First-principles data

formula, space group, case, method, remark, result, measured
yttrium rhodium lead silicide Y4Rh4Pb3Si, No. 107, -, r2SCAN+SOC, -, computed Eg 0.0 eV, -
FrRbK2OCl2, No. 107, -, PET-MAD-S 1.6 (machine-learned potential), without LO-TO splitting, top zone-centre optical mode 273 1/cm, -
potassium calcium zirconium sulfide K2CaZrS4, No. 10, -, HSE06 hybrid DFT, -, mass per unit volume 2.821 g/cm3; average nearest-neighbor distance 2.757 Å; length of lattice vector a 6.937 Å; lattice constant b 3.936 Å; lattice parameter c 7.616 Å; lattice parameter β (conventional cell) 107.1 degrees, -
MgZn2SSe2, I-4m2, +1% biaxial strain in the (100) plane, N12-SX, -, computed minimum direct energy gap 3.085 eV, -
SrN6, Fddd, -, r2SCAN meta-GGA, -, εs 6, static permittivity = 8.3
β-V2N, P-31m, -, PBEsol+DMFT, -, maximum PM-phase persistent d-shell moment 0.149 μB; largest instantaneous d-shell magnetic moment 1.807 μB; quasiparticle mass enhancement 1.298, -
ordered AlP0.5As0.5, No. 166, +1.6% (0001) biaxial strain, r2SCAN meta-GGA, without LO-TO splitting, top zone-centre optical mode 351 1/cm, -
Ca-Mg-Cu compound CaMg2Cu3, No. 123, -, r2SCAN meta-GGA, -, ΔEf 0.0 eV per atom, -
Ru-Rh compound RuRh3, No. 65, -, HSE06 hybrid DFT, -, polycrystalline shear wave velocity 3.950 km/s; Debye temperature from elastic constants 548.8 K, "Rh0.75Ru0.25 (alloy, Fm-3m): Debye temperature = 396.9 K (calorimetric, from 1.4 to 4.2 K data, low-temperature specific heat)"
Ta-Ru-Co compound Ta4RuCo, No. 97, -, r2SCAN meta-GGA, -, lowest ω_opt(Γ) (< 0 if imaginary) 81.59 1/cm, -
MnGa2S2O2, No. 5, -, DFT-LDA, not the ground state, atomic volume 16 Å^3/atom, -
ruthenium hafnium silicide Ru4Hf3Si, No. 229, -, r2SCAN meta-GGA, -, ΔEf -0.8 eV per atom, -
Cu2CaSnSSe3, No. 8, -, r2SCAN meta-GGA, -, ΔEf -0.8 eV per atom, -
W-Al compound WAl, No. 129, -, PET-MAD-S 1.6 (machine-learned potential), without LO-TO splitting, top zone-centre optical mode 353 1/cm, -
Zr2Ge, P4/nmm, -, DFT-LDA, -, bulk modulus B0 132 GPa, -
RbHS, Cmcm, -, HSE06 hybrid DFT, -, computed minimum direct energy gap 4.145 eV, -